Calculated properties

At the DFT-PBEsol level, ZrTiSb2 (space group R-3m) shows a density of states within about 0.2 eV of the Fermi level of 0.829 states/eV per atom, a mean Fermi velocity of 3.496 10⁵ m/s, a shear modulus (Hill average) of 42.21 GPa, a Young's modulus (Hill average) of 110.8 GPa, an elastic constant C11 of 154.7 GPa and an elastic constant C12 of 54.99 GPa.